InAgBr2 [R3m], same cell size and shape as AuAgBr2 by DFT-PBEsol (remark: doubtful) -> calculated bandgap energy 0.48 eV
MgZnO2 [P3m1] by r²SCAN+rVV10 -> calculated bandgap energy 2.05 eV; vs observed: Mg0.5Zn0.5O (alloy): band gap = 4.5 eV (film, metastable solid solution)
MnCo2TiO6 [R3] by PET-OMat-S (machine-learned potential) (remark: without LO-TO splitting) -> ω_max(Γ) 641 cm-1
BTO [I4/m], (001) biaxial strain, ε = +1% by DFT (r2SCAN) -> orientationally averaged effective hole mass (harmonic average) 2.360 m0, strain energy Es 0.822 meV atom⁻¹, average in-plane stress (σxx + σyy)/2 (tensile > 0) 1.113 GPa